Simulation summary

Ti3SiC (space group Pnma) by r2SCAN meta-GGA => lattice parameter a 7.218 Å, unit-cell edge length b 3.150 Å, unit-cell edge length c 11.82 Å, ρ 4.541 g/cm3, mean nearest-neighbour distance 2.200 Å, smallest interatomic separation 2.078 Å
NbRhSi (space group Pnma), cobalt at the rhodium position, substituted fraction x = 1/8 by r2SCAN meta-GGA => lattice parameter a 6.388 Å, unit-cell edge length b 3.735 Å, unit-cell edge length c 7.273 Å, avg. dopant–NN distance (4 neighbors) 2.348 Å, volume change per atom -1.159 %
Pu2Ir3Rh3B4 (space group P6/mmm), Sc substituting for Pu (next to 6 B, 2 Pu and 12 Rh), 1 in 4 by DFT (PBEsol) => lattice parameter a 5.440 Å, unit-cell edge length c 12.11 Å, avg. dopant–NN distance (20 neighbors) 3.097 Å, volume change per atom -0.720 %
ZrSn3S8 (space group P3m1), arsenic at the sulfur position (site 4 of 8), substituted fraction x = 1/24 by r²SCAN+D3(BJ) => lattice parameter a 3.664 Å, unit-cell edge length c 23.87 Å, avg. dopant–NN distance (3 neighbors) 2.712 Å, volume change per atom 0.461 %
Ti2WPd3Ge3 (space group Amm2) by r2SCAN meta-GGA => lattice parameter a 3.767 Å, unit-cell edge length b 11.20 Å, unit-cell edge length c 6.560 Å
Sn3GeSi6 (space group Cm) by r2SCAN meta-GGA => lattice parameter a 7.104 Å, unit-cell edge length b 4.101 Å, unit-cell edge length c 17.00 Å
TaV3Ga2C2 (space group P3m1), iron at the vanadium position (site 1 of 3), with 16.7% iron by r2SCAN meta-GGA => lattice parameter a 2.983 Å, unit-cell edge length c 12.80 Å, avg. dopant–NN distance (3 neighbors) 1.999 Å, volume change per atom -0.929 %
CdZn5S5Se (space group Cm) by r2SCAN meta-GGA => lattice parameter a 6.738 Å, unit-cell edge length b 3.890 Å, unit-cell edge length c 19.36 Å